{"compound": "Mg4Ta2O9", "space_group": "P3", "method": "PBEsol", "E_form [eV per atom]": -2.64}
{"compound": "NaCl-type HgS", "method": "PBEsol+D3(BJ)", "E_form [eV per atom]": -0.18, "measured": "HgS (P3121): formation enthalpy -58.16 kJ/mol (298 K, red form)"}
{"compound": "LuTaSe4", "space_group": "P2/c", "method": "r2SCAN", "E_form [eV per atom]": -1.23}
{"compound": "SnGe₂SSe₂", "space_group": "P3m1", "method": "PBEsol", "E_form [eV per atom]": -0.31}